DFT results

CaCu2S2 (P-3m1) was studied in optB86b-vdW, where its V/N equals 17.0 Å^3/atom.
ErPtGe (Pnma) was studied in r2SCAN meta-GGA, where its V/N equals 18.9 Å^3/atom.
GaCdAgTe<sub>3</sub> (I-42d, no. 122) was studied in r2SCAN meta-GGA, where its V/N equals 32.2 Å^3/atom.
Within r2SCAN meta-GGA, Sc<sub>10</sub>Ge<sub>3</sub>As<sub>3</sub> (P-62m, no. 189) is found to have a V/N of 19.7 Å^3/atom.
Within r2SCAN meta-GGA, Ca<sub>4</sub>NaB<sub>3</sub>N<sub>6</sub> (Im-3m, no. 229) is found to have a V/N of 13.4 Å^3/atom.
Sn<sub>2</sub>Sc<sub>4</sub>C (I4/mmm, no. 139) was studied in r2SCAN meta-GGA, where its V/N equals 21.2 Å^3/atom.
Within r2SCAN+rVV10, Au<sub>3</sub>Nb (P4/mmm, no. 123) is found to have a V/N of 17.2 Å^3/atom.
Within r2SCAN meta-GGA, ordered PtSe<sub>0.25</sub>S<sub>0.75</sub> (I-42m, no. 121) is found to have a V/N of 19.4 Å^3/atom.